## intermetallic AuTlGa in Imma, orthorhombic
LAK results
remark: doubtful: it includes the strain energy of another functional's geometry
mixing enthalpy with respect to I4/mcm AuTl₂ and I4/mcm AuGa₂: 37.83 meV per atom